{"formula": "tetragonal Tl₂SeCl₄Br₂", "sg": "I4/mmm", "xc": "HSE06 hybrid DFT", "calculated Eg^dir [eV]": 3.213}
{"formula": "hexagonal Rb₂MnF₆", "case": "AFM stacking of FM (0001) layers", "xc": "HSE06 hybrid DFT", "calculated Eg^dir [eV]": 5.672, "largest local spin magnetic moment μ_spin [μ_B]": 2.889}
{"formula": "CaN6", "sg": "Fddd", "case": "-3.6% biaxial strain in the (100) plane", "xc": "B3PW91", "calculated Eg^dir [eV]": 4.935}
{"formula": "trigonal InGa₇Se₇S", "sg": "P3m1", "case": "under 1.5 GPa", "xc": "HSE06@PBE", "calculated Eg^dir [eV]": 1.608}